We ran PBEsol ΔSCF on r2SCAN geometries on Ga on As's site next to a vacancy of As in zinc-blende GaAs (F-43m) (charge -1, atom: As with 4 Ga at 2.43 to 2.47 Å, 4.0 Å from the defect) (remark: such values missed their lab check; one k-point can split like atoms by about 0.3 eV) and found that its core-level As 3d binding-energy shift (relative to the perfect crystal) is -0.34 eV. We ran r2SCAN ΔSCF on HSE06 geometries on an As atom (bonded to 1 Al at 2.42 Å, 1 Ga at 2.45 Å and 1 In at 2.62 Å; 4.9 Å from the defect's centre; 0.7 Å into the In0.5Ga0.5As from the interface) at an O vacancy (charge 0; 1.0 Å into the amorphous Al2O3 from the interface) in a stack of Al2O3 on As-terminated In0.5Ga0.5As(001) (remark: atoms' shifts narrowly missed their lab check; one small model of the interface; the alloy is an ordered stand-in; includes a wider rearrangement of the stack) and found that its core-level As 3d binding-energy shift (relative to the mean line inside the In0.5Ga0.5As without the defect) is -0.42 eV.